Computed values

At the r²SCAN+rVV10 level, the reaction MoOF4 → MoOF3* + F* on bare Pt(111) (1.07 nm² cell) (remark: its electronic state is in doubt) shows a transition-state Bader charge of the reacting Pt atom of -0.28 e, a transition-state Bader charge of the reacting Mo atom of 2.62 e and a transition-state Bader charge of the reacting F atom of -0.59 e.